| compound | symmetry | system | theory | calculated electronic gap between occupied and empty levels [eV] |
|---|---|---|---|---|
| Ga2SnTe | I-42d | substitutional Bi on the Te site (Bi_Te), 1/10 substitution | DFT (r2SCAN) | 0.000 |